crystal	symmetry	system	method	remark	result
Pb2Sn2S3Se	P4mm	-	HSE06	-	a-axis length 4.203 Å; cell parameter along the c axis 12.08 Å; density ρ 6.437 g cm⁻³; nearest-neighbor distance averaged over all atoms 2.785 Å; min. internuclear distance 2.701 Å
tetragonal zircon bismuth orthovanadate	-	Re dopant on a vanadium site (Re_V), 1 in 6	PBEsol	doubtful: differences from other cells or methods may come from unequal k-meshes, smearings or other settings	highest spin magnetic moment among all atomic sites 0.695 Bohr magnetons
Ti₃Ni₂Pt₂Bi₄	C2, No. 5	-	HSE06	-	calculated band gap 0.69 eV
USbBi	P4/nmm, No. 129	Ge dopant on a Sb site (Ge_Sb), 1 in 8	PBEsol	-	near-Fermi-level density of states (DOS, window half-width ≈ 0.4 eV) 2.261 states/eV per atom; spin polarization around the Fermi energy 2.09 %; net spin magnetisation per cell 0.450 Bohr magnetons; highest spin magnetic moment among all atomic sites 1.970 Bohr magnetons
Sr₂TeSeV₄O₁₆	C2/m, No. 12	-	HSE06	-	median energy of optical excitations 6.859 eV
GdCrO4	I41/amd	(110) surface, 7.6 Å film	r2SCAN	doubtful: the average over energy may be far from the value at the Fermi level itself, and can even change the other way	near-Fermi-level density of states (DOS, window half-width ≈ 0.2 eV) 0.338 states/eV per atom
Pb₃Hg₃SeTe₂S₃	Cm, No. 8	-	PBEsol	doubtful	directionally averaged hole effective mass (harmonic mean) 0.666 m_0
Zr₂MoRh	Fm3̄m, No. 225	neutral Mo-on-Rh antisite (Mo_Rh), 32-atom cell	r2SCAN-L	doubtful	near-Fermi-level density of states (DOS, window half-width ≈ 0.4 eV) 0.897 states/eV per atom
ordered Hf₀.₅Zr₀.₅As₀.₅P₀.₅	P6̄m2, No. 187	neutral Hf vacancy defect (v_Hf), 32-atom cell, from the pure elements	r2SCAN	-	formation enthalpy 3.32 eV
4H-Ag	P63/mmc	(11-20) surface, 8.6 Å film	r2SCAN	-	nearest-neighbor distance averaged over all atoms 2.829 Å; height difference between the highest and lowest nuclei in the film 7.091 Å; min. internuclear distance 2.811 Å
La₂Au₄GaGe₃	C222, No. 21	Si dopant on a Ge site (Si_Ge) (4-fold site), 1 in 9	HSE06	-	near-Fermi-level density of states (DOS, window half-width ≈ 0.4 eV) 0.292 states/eV per atom
Mg3Ir3ZnGa2	P-62m	-	r2SCAN	-	near-Fermi-level density of states (DOS, window half-width ≈ 0.4 eV) 0.279 states/eV per atom